Calculated properties

Within r2SCAN+rVV10, Ca$_4$HfSi$_4$O$_{14}$·5H$_2$O (P1) is found to have a calculated band gap of 5.0 eV.